Task: estimate the r²SCAN+rVV10 result for AgBi2Te4 [P3m1, No. 156].
Answer: ΔHf -0.19 eV per atom

Q: What does r²SCAN give for BaSr5As3 [P1, No. 1]?
A: The calculated bandgap energy is 0.23 eV.

Task: estimate the r²SCAN+DMFT at 600 K with a fixed double counting result for Mg9Nb7O24 [R3, No. 146] (double counting: fixed, bands: r2scan, kelvin: 600).
Answer: magnetic-ion character at the poorer band edge in DMFT, set to 0 if gapless or if a wide band determines the gap 0.00 %

Q: What does r²SCAN give for Hf2TiO6 [C2/c, No. 15]?
A: The mean atomic volume is 10.9 A^3/atom.

Q: What does r²SCAN give for lithium aluminum nitride [Ia-3, No. 206]?
A: The K0 is 112 GPa.

Task: estimate the r²SCAN result for Be15SiB2C6 [P-4m2, No. 115].
Answer: density 2.47 g/cm3, energy relative to competing phases 40 meV/atom and cohesive energy (E_coh) 5.18 eV per atom

Task: estimate the r²SCAN+rVV10 result for ScNbOSe3 [P42/mmc].
Answer: magnetic moment 0.00 Bohr magnetons per atom

Q: What does r²SCAN+rVV10 give for ordered RbSe0.25S0.75 [Cmmm, No. 65]?
A: The K0 is 17 GPa.

Task: estimate the r²SCAN result for Nb6Mn6BeSi4B [P-62m].
Answer: calculated bandgap energy 0.00 eV

Task: estimate the r²SCAN+rVV10 result for MgAl2Se4 [P-42m, No. 111].
Answer: ΔHf -0.95 eV per atom

Task: estimate the r²SCAN result for La2SiO4 [P1, No. 1].
Answer: ΔHf -3.31 eV per atom

Task: estimate the r²SCAN+rVV10 result for Cd3TeO5 [Immm, No. 71].
Answer: density 6.98 g/cm3, energy relative to competing phases 328 meV/atom, cohesive energy (E_coh) 3.29 eV per atom and D(EF) 0.06 per eV per atom